DFT results

crystal	case	functional	remark	result
α-quartz SiO2(0001) with 9.7 geminal silanols per nm²	etch step (*O)2Si(OH)2 + COF2(g) → (*O)2SiF(OH) + COF(OH)(g) (COF2 replacing OH), 1.44 nm² cell	transition-state theory on RPBE//r2SCAN+rVV10	r2SCAN+rVV10 missed its lab check on barriers	log10(rate/s⁻¹) per free site, from the gas at 1 Torr and 25 °C -25.0; log10(rate/s⁻¹) per free site, from the gas at 1 Torr and 250 °C -14.2; log10(rate/s⁻¹) per free site, from the gas at 1 Torr and 600 °C -8.4
Si(001)-(2×1):H with rebonded SB steps	reaction GeH4(g) + H* → GeH3* + H2(g) (exchange with a surface group; the molecule's Ge atom gives one of its own H atoms to the leaving group, and takes the surface's) at a surface Si atom that is rebonded to a step, 4.73 nm² cell	transition-state theory on HSE06-D3(BJ)//r2SCAN+rVV10	not checked against measurements	log10(rate/s⁻¹) per free site from the gas at 1 Torr, 400 °C -8.4; log10(rate/s⁻¹) per free site from the gas at 1 Torr, 600 °C -5.3; log10(rate/s⁻¹) per free site from the gas at 1 Torr, 800 °C -3.2; log10(rate/s⁻¹) per free site from the gas at 1 Torr, 1000 °C -1.8; log10(k/s⁻¹) from the adsorbed state at 400 °C -1.6; log10(k/s⁻¹) from the adsorbed state at 600 °C 1.9